DFT results

Al adatom on free-standing 1H-TaS$_{2}$ monolayer with a Ta monovacancy, at the site with the largest binding energy by rev-vdW-DF2 → atom–sheet distance, measured from the sheet's mid-plane 0.42 Å, atoms-in-molecules (AIM) charge on Al 2.20 e, Hirshfeld spin population of Al, N↑ − N↓ 0.00 μ_B, total spin moment of the cell 0 μ_B, d$_{min}$(Al–S) 2.31 Å, d$_{min}$(Al–Ta) 3.19 Å
aminated m-HfO$_{2}$(001) slab carrying bridge-bonded NH$_{2}$ (3.8 nm⁻²) and bridge-bonded OH (3.8 nm⁻²), butanethiol adsorbed, surface cell area 1.06 nm², p = 10 Pa by transition-state theory on r²SCAN+rVV10 (remark: not checked against measurements; the slab has a lower form) → log10 θ$_{mol}$,eq (fractional, non-reactive) at 250 °C -6.2
atomic I adsorbed on Si-terminated MnP-type RhSi(011) (axes b < a < c) by detailed balance with unit sticking on optB88-vdW//rev-vdW-DF2 (remark: the same calculation in rev-vdW-DF2 missed its lab check on binding energies) → log10 of the thermal desorption rate constant k$_{des}$ in s⁻¹ at 200 °C -12.7, log10 of the thermal desorption rate constant k$_{des}$ in s⁻¹ at 300 °C -8.1, log10 of the thermal desorption rate constant k$_{des}$ in s⁻¹ at 400 °C -4.8
gaseous AsOBr3⁻, doublet, anion of: tribromooxoarsenic by ωB97X-D3(BJ) → As-O internuclear distance 1.613 Å, center–ligand internuclear distance R(As–Br) 2.502 Å, θ$_{min}$(Br–As–Br) 110 °, largest bromine–arsenic–bromine bond angle 111 °, ∠Br–As–O 109 °
Mo(110) (clean surface), reaction [C5H7O2]* + Mo(NtBu)2(NMe2)2 → NMe2* + [C5H7O2]Mo(NtBu)2(NMe2)* (Mo(NtBu)2(NMe2)2 = bis(tert-butylimido)bis(dimethylamido)molybdenum) at a full inhibitor layer of acetylacetone (enol) (bound by Hacac → C5H7O2* + ½ H2; 3.3 per nm²), less one molecule per cell,, surface cell area 1.54 nm², p = 10 Pa by transition-state theory on optB88-vdW//r²SCAN+rVV10 (remark: not checked against measurements; from a constrained structure, not a true saddle; with estimated vibrations) → log10 of the first-order rate constant for reaction of the adsorbed species, in s⁻¹, at 250 °C -10.5
GaAs, palladium incorporated on the gallium sublattice, in the q = -1 charge state by HSE06 (remark: rough, as its electronic state depends on the k-points) → interatomic separation r(Pd-As) for the 4 As atoms closest to Pd 2.43 Å
amorphous InGaZnO4 of low density (5.24 g/cm³), O atom (bonded to 2 In, 1 Ga and 1 Zn; 2.93 Å from the defect) at an O vacancy holding two H (charge +2; as one H on metal and a hydroxyl; the missing O was bonded to 2 Ga and 1 Zn; nearest metals Ga at 1.9 Å, Ga at 1.9 Å, Zn at 2.6 Å, In at 3.6 Å and Ga at 3.8 Å) by r²SCAN (remark: such values missed their lab check; a learned potential made the glass) → ¹⁷O C_Q 2.86 MHz, electric field gradient asymmetry parameter 0.47
gas-phase reaction SiH3(NEtMe) → SiH2(NEtMe) + H by PBE0-D3(BJ) → bond dissociation enthalpy at 298 K 350.9 kJ/mol, entropy change of the reaction at 298 K and 1 bar 115 J/(mol K)
gaseous HfCpH2⁻, singlet, anion of: (cyclopentadienyl)dihydridohafnium by ωB97X-D3(BJ) (remark: a ground state's spin is unsure) → zero-point energy E$_{ZP}$ 2.485 eV
non-polar orthorhombic (Pbcn) HfO2 with Ta on 12.5% of the cation sites and compensating vacancies on 3.12% of the cation sites, stress-free, one quasi-random Hf27Ta4O64 cell by PBEsol (remark: not checked against measurements) → ΔE relative to the polar Pca2_1 phase 34.9 meV per formula unit
h-BN, aluminum incorporated on the boron sublattice, at the measured lattice, charge 0, atom: B with 3 N at 1.43 to 1.50 Å, 2.7 Å from the defect by PBEsol ΔSCF on r²SCAN geometries (remark: such values missed their lab check, which had only other elements) → B 1s core-level shift relative to the perfect crystal 0.70 eV
a-GaZnO (Ga:Zn = 1:1), Ga atom (with a share of the trapped electrons; neighbours O at 1.93, 1.94 and 1.95 Å; nearest metal Zn at 2.51 Å; 1.57 Å from the defect) at an O vacancy (charge 0; the missing O was bonded to 2 Ga and 1 Zn; nearest metals Zn at 1.6 Å, Ga at 1.6 Å, Ga at 2.7 Å, Zn at 3.7 Å and Ga at 3.7 Å) by HSE06 on r²SCAN geometries (remark: such values missed their lab check; a learned potential made the glass) → ⁷¹Ga quadrupole coupling constant (C_Q) -24.6 MHz, electric field gradient asymmetry parameter 0.27